Simulation summary

[DFT (r2SCAN)] Al_Ti in a stack of (010)-oriented m-ZrO2 between (001)-oriented TiN electrodes, outermost electrode layer at interface 1, site coordinated by 5 N + 1 O, 9.2×10¹³ cm⁻² (remark: one site in one model; only its sign was checked against measurements): shift of the electron barrier (positive if the effective work function rises) = 0.01 eV
[hybrid DFT (HSE06)] N vacancy in a stack of orthorhombic Hf0.5Zr0.5O2 between TiN(111) electrodes with 5.6 more O per nm², N = 6.3×10¹³ cm⁻², inside the electrode at 1.1 Å from interface 1, first shell of 6 Ti (remark: one site in one model; run without spin; only its sign was checked against measurements): shift of the electron barrier (positive if the effective work function rises) = 0.03 eV
[DFT (PBEsol)] Si on Hf's site in a stack of amorphous HfO2 between Ti3AlC(001) electrodes, 3.2 Å from the electrode's outer plane at interface 1, in the amorphous HfO2, at a site bonded to 1 Al + 5 O, 7.2×10¹³ per cm² (remark: one site in one model; another form of the defect shifts it differently; the oxide holds a little charge at the Fermi level; only its sign was checked against measurements): shift of the electron barrier (positive if the effective work function rises) = -0.20 eV
[hybrid DFT (HSE06)] O vacancy (V_O) in an MIM stack of amorphous SiO2 with Pt(111) electrodes, in amorphous SiO2, 3.8 Å from the outermost electrode layer at interface 1, site with 2 Si nearest neighbours, areal density 9.9×10¹³ cm⁻² (remark: one site in one model; includes a wider rearrangement of the stack; run without spin; only its sign was checked against measurements): shift of the electron barrier (positive if the effective work function rises) = 0.03 eV
[LAK] F_O defect in an MIM stack of orthorhombic Hf0.5Zr0.5O2 between W(001) electrodes, interface 2, 2.2 Å from the electrode's outermost plane, site bonded to 1 W and 2 Zr, 7.5×10¹³ /cm² (remark: one site in one model; includes a wider rearrangement of the stack; only its sign was checked against measurements): shift of the electron barrier (positive if the effective work function rises) = 0.01 eV
[hybrid DFT (HSE06)] H replacing O in the Pt(111)/m-HfO2(010)/Pt(111) MIM stack, interface 1, 1.7 Å from the electrode's outermost plane, site bonded to 2 Hf and 1 Pt, 9.4×10¹³ /cm² (remark: one site in one model; run without spin; only its sign was checked against measurements): shift of the electron barrier (positive if the effective work function rises) = -0.29 eV
[DFT (r2SCAN)] Si on Hf's site in a stack of monoclinic HfO2(010) between TiN(001) electrodes with 3.7 more O per nm², site in the monoclinic-phase HfO2 film with 6 O bonds, 3.6 Å from the electrode's outermost plane at interface 1, 9.4×10¹³ cm⁻² (remark: one site in one model; includes a wider rearrangement of the stack; only its sign was checked against measurements): shift of the electron barrier (positive if the effective work function rises) = -0.10 eV
[DFT (r2SCAN)] N interstitial in a stack of amorphous Al2O3 between two TiN(001) electrodes, interface 1, 1.7 Å from the electrode's surface plane, 8.6×10¹³ /cm² (remark: one site in one model; includes a wider rearrangement of the stack; another form of the defect shifts it differently; only its sign was checked against measurements): shift of the electron barrier (positive if the effective work function rises) = 0.50 eV
[hybrid DFT (HSE06)] interstitial N in a TaN(001)/m-HfO2(001)/TaN(001) stack, interface 1, 2.2 Å from the electrode's surface plane, 7.5×10¹³ /cm² (remark: one site in one model; includes another atom's leaving its site; includes a wider rearrangement of the stack; another form of the defect shifts it differently; only its sign was checked against measurements): shift of the electron barrier (positive if the effective work function rises) = -0.03 eV
[hybrid DFT (HSE06)] interstitial H atom in a symmetric W(110)/amorphous HfO2/W(110) structure, interface 1, 1.6 Å from the electrode's surface plane, 8.8×10¹³ /cm² (remark: one site in one model; only its sign was checked against measurements): shift of the electron barrier (positive if the effective work function rises) = 0.03 eV
[hybrid DFT (HSE06)] interstitial O in a stack of amorphous Al2O3 between Mo(110) electrodes with 6.2 more O per nm², 3.3 Å inside the electrode from interface 1, 8.9×10¹³ per cm² (remark: one site in one model; only its sign was checked against measurements): shift of the electron barrier (positive if the effective work function rises) = 0.01 eV
[LAK] Al on Ta's site in a stack of amorphous Al2O3 between TaN(001) electrodes with 4.8 more O per nm², in the electrode's outer plane at interface 1, at a site bonded to 5 N + 1 O, 8.0×10¹³ per cm² (remark: one site in one model; only its sign was checked against measurements): shift of the electron barrier (positive if the effective work function rises) = -0.05 eV